{"compound": "F-loss step HfNF(a) → HfN(a) + F(a) on the Hf/N-terminated HfN(100) slab", "method": "rev-vdW-DF2", "Hf-F distance in the transition state (breaking bond) [Å]": 3.52, "magnitude of the transition state's imaginary frequency (rigid slab) [cm-1]": 97, "net Bader charge on the adsorbate in the transition state [e]": -1.18, "zero-point correction to the forward barrier [eV]": -0.01}